Simulation summary

With r²SCAN, we obtain for amorphous Zn66In20Ga14 oxide (remark: a learned potential made the glass) a static relative permittivity of 13.0.
With r2SCAN with HSE06's shift, we obtain for melt-quenched amorphous Se₀.₆₆Ge₀.₂₉As₀.₀₅ (remark: a learned potential made the glass; this method failed a lab check: Tauc gap, between like materials) a calculated Tauc gap of 1.62 eV.
With r2SCAN with HSE06's shift, we obtain for melt-quenched amorphous Se₀.₃₉Sb₀.₂₉Ge₀.₂₃Te₀.₀₉ (remark: a learned potential made the glass) a real part of the refractive index at 1550 nm of 4.042.
With r2SCAN with HSE06's shift, we obtain for melt-quenched amorphous silicon boron calcium oxynitride (Si₀.₇₁B₀.₂₁Ca₀.₀₈O₁.₃₂N₀.₃₃) (remark: a learned potential made the glass) a calculated Tauc gap of 5.64 eV and a real part of the refractive index at 633 nm of 1.578.
With r2SCAN with HSE06's shift, we obtain for melt-quenched amorphous Si₀.₆₁K₀.₃Al₀.₀₉Ox (remark: a learned potential made the glass) a calculated Tauc gap of 6.26 eV and a real part of the refractive index at 633 nm of 1.478.
Calculations on melt-quenched amorphous indium tin gallium oxide (Sn/(In+Sn+Ga) = 0.25, Ga/(In+Sn+Ga) = 0.21) with r²SCAN (remark: a learned potential made the glass) yield a static relative permittivity of 14.2.
Calculations on amorphous Si64B24Al7Na5 oxide with r2SCAN with HSE06's shift (remark: a learned potential made the glass) yield a calculated Tauc gap of 7.67 eV and a real part of the refractive index at 633 nm of 1.460.
With r²SCAN, we obtain for melt-quenched amorphous Ta₀.₈₂Zr₀.₁₈Ox (remark: a learned potential made the glass) a static relative permittivity of 18.7.
Calculations on melt-quenched amorphous As₀.₅Te₀.₃₄Sb₀.₁₆ with r²SCAN (remark: a learned potential made the glass) yield a static relative permittivity of 29.0.
With r2SCAN with HSE06's shift, we obtain for melt-quenched amorphous Si₀.₈₇P₀.₁₃Ox (remark: a learned potential made the glass) a calculated Tauc gap of 7.91 eV and a real part of the refractive index at 633 nm of 1.477.
With r²SCAN, we obtain for amorphous In62Ga38 oxide (remark: a learned potential made the glass) a static relative permittivity of 15.1.
With r²SCAN, we obtain for amorphous Al40.5Si33.5Y26 oxide (remark: a learned potential made the glass) an energy of formation per atom of -3.243 eV/atom.
With r2SCAN+rVV10, we obtain for melt-quenched amorphous Zn₀.₇₂W₀.₁₅Si₀.₁₃Ox (remark: a learned potential made the glass) a mass density of 5.664 g/cc, a Young's modulus of 81.1 GPa, an average cation coordination of 4.43, an average bond distance of 1.921 angstrom and a ΔE_form of -1.98 eV/atom.
Calculations on melt-quenched amorphous silicon boron aluminum oxynitride (Si₀.₇₅B₀.₁₅Al₀.₁O₀.₇₆₈N₀.₇₃₈) with r²SCAN (remark: a learned potential made the glass) yield a static relative permittivity of 5.98.
Calculations on melt-quenched amorphous La₀.₅₉Ti₀.₄₁Ox with r2SCAN with HSE06's shift (remark: a learned potential made the glass) yield a calculated Tauc gap of 4.56 eV and a real part of the refractive index at 633 nm of 2.146.
Calculations on melt-quenched amorphous Ga₀.₇₈Zn₀.₂₂Ox with r2SCAN with HSE06's shift (remark: a learned potential made the glass) yield a real part of the refractive index at 633 nm of 1.902.